With r2SCAN meta-GGA, we obtain for AlRu$_2$Sc (P4/mmm, tetragonal) a r2SCAN resistivity of a square wire of width 8 nm at 300 K, including any spin-orbit correction of 15.2 μΩ-cm, an electron transport relaxation time τ$_{tr}$ at 300 K (Drude model, r2SCAN, incl. any SOC correction) of 9.8 fs, a phonon contribution to the resistivity at 77 K from Ziman's formula with the r2SCAN functional and any spin-orbit coupling (SOC) correction of 1.96 μΩ-cm, a plasma energy ħω_p calculated with r2SCAN, including any SOC shift of 6.18 eV, a r2SCAN phonon-limited temperature coefficient of resistivity α at 300 K with any correction for spin-orbit coupling of 0.366 % per K and a resistivity anisotropy ρ$_{max}$/ρ$_{min}$ (r2SCAN, with any spin-orbit correction) of 1.14.
Calculations on AlScGe (Cmcm, orthorhombic) with r2SCAN meta-GGA yield a r2SCAN resistivity of a square wire of width 8 nm at 300 K, including any spin-orbit correction of 30.9 μΩ-cm, an electron transport relaxation time τ$_{tr}$ at 300 K (Drude model, r2SCAN, incl. any SOC correction) of 14.3 fs, a phonon contribution to the resistivity at 77 K from Ziman's formula with the r2SCAN functional and any spin-orbit coupling (SOC) correction of 2.40 μΩ-cm, a plasma energy ħω_p calculated with r2SCAN, including any SOC shift of 4.07 eV, a r2SCAN phonon-limited temperature coefficient of resistivity α at 300 K with any correction for spin-orbit coupling of 0.381 % per K and a resistivity anisotropy ρ$_{max}$/ρ$_{min}$ (r2SCAN, with any spin-orbit correction) of 1.88.
With r2SCAN meta-GGA, we obtain for Ag$_3$Mg$_2$Ba (Cmcm, orthorhombic) a r2SCAN resistivity of a square wire of width 8 nm at 300 K, including any spin-orbit correction of 44.8 μΩ-cm, an electron transport relaxation time τ$_{tr}$ at 300 K (Drude model, r2SCAN, incl. any SOC correction) of 10.5 fs, a phonon contribution to the resistivity at 77 K from Ziman's formula with the r2SCAN functional and any spin-orbit coupling (SOC) correction of 6.88 μΩ-cm, a plasma energy ħω_p calculated with r2SCAN, including any SOC shift of 3.82 eV, a r2SCAN phonon-limited temperature coefficient of resistivity α at 300 K with any correction for spin-orbit coupling of 0.345 % per K and a maximum-to-minimum directional resistivity ratio of 1.74.
Calculations on Ag$_3$Pd$_2$Li (Cmmm, orthorhombic) with r2SCAN meta-GGA yield a r2SCAN resistivity of a square wire of width 8 nm at 300 K, including any spin-orbit correction of 18.0 μΩ-cm, an electron transport relaxation time τ$_{tr}$ at 300 K (Drude model, r2SCAN, incl. any SOC correction) of 39.4 fs, a phonon contribution to the resistivity at 77 K from Ziman's formula with the r2SCAN functional and any spin-orbit coupling (SOC) correction of 0.60 μΩ-cm, a plasma energy ħω_p calculated with r2SCAN, including any SOC shift of 5.97 eV, a r2SCAN phonon-limited temperature coefficient of resistivity α at 300 K with any correction for spin-orbit coupling of 0.359 % per K and a maximum-to-minimum directional resistivity ratio of 1.06.
With r2SCAN meta-GGA, we obtain for AlZn$_{11}$Y (Imm2, orthorhombic) (spin-orbit: if heavy) a r2SCAN resistivity of a square wire of width 8 nm at 300 K, including any spin-orbit correction of 17.1 μΩ-cm.
With r2SCAN meta-GGA, we obtain for L12 Ag$_3$Mg a r2SCAN resistivity of a square wire of width 8 nm at 300 K, including any spin-orbit correction of 12.6 μΩ-cm, an electron transport relaxation time τ$_{tr}$ at 300 K (Drude model, r2SCAN, incl. any SOC correction) of 20.2 fs, a phonon contribution to the resistivity at 77 K from Ziman's formula with the r2SCAN functional and any spin-orbit coupling (SOC) correction of 0.58 μΩ-cm, a plasma energy ħω_p calculated with r2SCAN, including any SOC shift of 8.97 eV, a r2SCAN phonon-limited temperature coefficient of resistivity α at 300 K with any correction for spin-orbit coupling of 0.351 % per K and a maximum-to-minimum directional resistivity ratio of 1.00.
Calculations on Al$_5$Ru$_6$As (Immm, orthorhombic) with r2SCAN meta-GGA yield a r2SCAN resistivity of a square wire of width 8 nm at 300 K, including any spin-orbit correction of 15.5 μΩ-cm, an electron transport relaxation time τ$_{tr}$ at 300 K (Drude model, r2SCAN, incl. any SOC correction) of 14.0 fs, a phonon contribution to the resistivity at 77 K from Ziman's formula with the r2SCAN functional and any spin-orbit coupling (SOC) correction of 1.26 μΩ-cm, a plasma energy ħω_p calculated with r2SCAN, including any SOC shift of 5.82 eV, a r2SCAN phonon-limited temperature coefficient of resistivity α at 300 K with any correction for spin-orbit coupling of 0.379 % per K and a resistivity anisotropy ρ$_{max}$/ρ$_{min}$ (r2SCAN, with any spin-orbit correction) of 1.52.
Calculations on ScAg2 (I4/mmm) with r2SCAN meta-GGA yield a r2SCAN resistivity of a square wire of width 8 nm at 300 K, including any spin-orbit correction of 22.8 μΩ-cm, a τ$_{Drude}$(300 K) of 27.1 fs, a phonon contribution to the resistivity at 77 K from Ziman's formula with the r2SCAN functional and any spin-orbit coupling (SOC) correction of 1.56 μΩ-cm, a Drude plasma frequency calculated with r2SCAN of 4.43 eV, a r2SCAN phonon-limited temperature coefficient of resistivity α at 300 K with any correction for spin-orbit coupling of 0.359 % per K and a resistivity anisotropy ρ$_{max}$/ρ$_{min}$ (r2SCAN, with any spin-orbit correction) of 1.09.